| crystal | symmetry | system | method | remark | result |
|---|---|---|---|---|---|
| tetragonal Sc$_{4}$FeGa$_{3}$ | P4/mmm | (110) surface, 4.5 Å thick layer | r2SCAN | - | density of states N(E) averaged over approximately E$_{F}$ ± 0.2 eV 0.674 states/eV per atom |
| orthorhombic ordered MoS$_{1.5}$Te$_{0.5}$ | Pmc2$_{1}$ | neutral Mo on the Te site, 24-atom host supercell | HSE06 | - | calculated maximum gap around the Fermi energy 1.004 eV; calculated ε(lowest unoccupied) − ε(highest occupied) 1.004 eV; total spin magnetic moment of the cell 2 μB; max. atomic spin moment m$_{s}$ 2.297 μB |
| Sr2AgCu3As4 | P-4m2 | neutral As vacancy (site 2 of 3), 30-atom cell | HSE06 | - | density of states N(E) averaged over approximately E$_{F}$ ± 0.4 eV 0.273 states/eV per atom |
| tetragonal Ca$_{2}$Pt$_{4}$ZnSn$_{3}$ | P$\bar{4}$m2 | neutral Pt vacancy (site 2 of 3), 30-atom supercell, referenced to the pure elements | AM05 | doubtful: it includes the strain energy of another functional's geometry | energy of formation 0.67 eV |
| kesterite Cu$_{2}$ZnGeTe$_{4}$ | - | Ga replacing Zn, 1 out of 4 | PBEsol | - | calculated ε(lowest unoccupied) − ε(highest occupied) 0.000 eV |
| MgZn2S3 | Cm | Cd substituting for Zn, 1 in 10 | LDA | - | calculated maximum gap around the Fermi energy 2.356 eV; calculated ε(lowest unoccupied) − ε(highest occupied) 2.356 eV |
| monoclinic Ca$_{5}$MnP$_{4}$ | Cm | neutral Ca vacancy (site 5 of 5), 30-atom host supercell | B1WC | not the ground state | calculated maximum gap around the Fermi energy 0.664 eV; calculated ε(lowest unoccupied) − ε(highest occupied) 0.000 eV; total spin magnetic moment of the cell 13 μB; max. atomic spin moment m$_{s}$ 4.205 μB |
| tetragonal Sr$_{2}$Ti$_{2}$AsSbOF$_{2}$ | I4mm | - | PBEsol | - | density of states N(E) averaged over approximately E$_{F}$ ± 0.2 eV 0.424 states/eV per atom; Hill shear modulus 40.79 GPa; Young's modulus (Voigt–Reuss–Hill average) 104.2 GPa; elastic tensor component C$_{11}$ 155.9 GPa; elastic tensor component C$_{12}$ 80.95 GPa; elastic tensor component C$_{13}$ 48.21 GPa |
| orthorhombic TiW$_{3}$N$_{4}$ | Imm2 | (100) surface, 5.7 Å thick layer | r2SCAN | - | density of states N(E) averaged over approximately E$_{F}$ ± 0.2 eV 0.616 states/eV per atom |
| hexagonal ordered Na$_{0.5}$Li$_{0.5}$O | P6$_{3}$/mmc | - | SCAN+rVV10 | doubtful: it includes the strain energy of another functional's geometry | ΔE$_{f}$ -1.52 eV atom⁻¹ |
| monoclinic ZrTaC$_{2}$ | C2/m | - | MACE-MPA-0 (machine-learned potential) | - | volume per atom 12.0 A^3/atom |
| titanium diselenide | - | S replacing Se in a sheet, 1 out of 24 | r2SCAN | - | ΔE$_{sub}$ -0.32 eV |
| TiPd2Zn | I4/mmm | - | PET-MAD-S 1.6 (machine-learned potential) | - | Hill shear modulus 62.07 GPa; Young's modulus (Voigt–Reuss–Hill average) 162.8 GPa; elastic tensor component C$_{11}$ 190.0 GPa; elastic tensor component C$_{12}$ 112.1 GPa; elastic tensor component C$_{13}$ 121.8 GPa; elastic tensor component C$_{33}$ 204.4 GPa |
| orthorhombic TiPtGe$_{2}$ | Pmc2$_{1}$ | (010) surface, 6.4 Å thick layer | PBEsol | - | calculated band-gap energy 0.00 eV |
| SnSb2Te4 | R-3m | Na substituting for Sb, 1 in 8 | LDA | doubtful: it includes the strain energy of another functional's geometry | ΔE$_{sub}$ -0.89 eV |
| In4Ga3AlP8 | Cm | neutral Ga vacancy (site 1 of 2), 32-atom cell | r2SCAN | - | average outward displacement of the defect's nearest neighbors -0.025 angstrom; displacement d$_{max}$ of the most displaced host atom 0.303 angstrom |
| cubic Li$_{8}$Be$_{4}$SnGe$_{3}$ | P$\bar{4}$3m | - | LDA | - | mixing energy relative to Li$_{2}$BeSn and Li$_{2}$BeGe in the F$\bar{4}$3m structure 8.937 meV per atom |
| monoclinic Au$_{8}$Zn$_{2}$Sn | C2/m | - | r2SCAN | - | volume per atom 17.6 A^3/atom |
| tetragonal Fe$_{5}$Ir$_{4}$ | I4/mmm | (100) surface, 7.8 Å thick layer | r2SCAN | - | E$_{vac}$ − E$_{F}$ 4.47 eV |
| tetragonal Mn$_{2}$GeSe$_{4}$ | I$\bar{4}$2m | (101) surface, 15.2 Å thick layer | HSE06 | not the ground state | max. atomic spin moment m$_{s}$ 4.513 μB |
| orthorhombic ordered Mg$_{0.5}$Cd$_{0.5}$S | Pna2$_{1}$ | (100) surface, 7.1 Å thick layer | PBEsol | - | calculated E$_{g}$ (direct) 2.370 eV |
| monoclinic Ca$_{2}$Fe$_{2}$Ge$_{2}$N | C2/m | (010) surface, 5.9 Å thick layer | WC | doubtful: it includes the strain energy of another functional's geometry | surface energy γ 1.78 J m⁻² |
| InGa2AlP4 | Pm | Zn substituting for In, 1 in 4 | PBEsol | - | ΔE$_{sub}$ 0.40 eV |
| hexagonal ScHfN$_{2}$ | P6$_{3}$/mmc | - | PBEsol | - | density of states N(E) averaged over approximately E$_{F}$ ± 0.4 eV 0.263 states/eV per atom |
| monoclinic Hf$_{2}$WAl$_{2}$Ga | C2/m | - | r²SCAN+SOC | - | calculated band-gap energy 0.00 eV |
| trigonal In$_{8}$P$_{7}$N | P3m1 | - | r2SCAN | - | mixing energy relative to InN and InP in the P63mc structure 49.18 meV per atom |
| monoclinic Mg$_{2}$Y$_{3}$Au$_{3}$In | Cm | Hg replacing Au (next to 2 In, 4 Mg and 3 Y), 1 out of 9 | r²SCAN+SOC | doubtful: it includes the strain energy of another functional's geometry | ΔE$_{sub}$ 0.73 eV |
| orthorhombic Y$_{4}$PtAl$_{3}$ | Pmm2 | Ir replacing Pt, 1 out of 4 | r2SCAN | - | ΔE$_{sub}$ 0.79 eV |
| orthorhombic Cu$_{2}$CdSnS$_{2}$Se$_{2}$ | Fmm2 | Bi replacing Se, 1 out of 8 | r2SCAN | - | lattice parameter a 8.043 angstrom; b-axis length 8.140 angstrom; lattice parameter c 11.35 angstrom; ⟨d⟩ from the doped site to its 4 NNs 2.723 angstrom; volume change per atom 1.807 % |
| orthorhombic CaZrO3 | Pnma | Ta substituting for Ca, 25% Ta | AM05 | doubtful: the moment doesn't fit the electron count, so bands are partly filled on this k-mesh | calculated maximum gap around the Fermi energy 2.367 eV; calculated ε(lowest unoccupied) − ε(highest occupied) 0.000 eV |
| tetragonal Ag$_{4}$Cu | I4/mmm | Au replacing Ag (next to 8 Ag and 4 Cu), 1 out of 20 | r2SCAN | - | lattice parameter a 2.867 angstrom; lattice parameter c 19.61 angstrom; ⟨d⟩ from the doped site to its 12 NNs 2.822 angstrom; volume change per atom 0.060 % |
| tetragonal Au$_{2}$Cu | I4/mmm | Cd replacing Au, 1 out of 18 | r2SCAN | doubtful: the cells may differ in a second way, such as a distortion that only some of them made, so their differences needn't come from the stated change | density of states N(E) averaged over approximately E$_{F}$ ± 0.4 eV 0.268 states/eV per atom |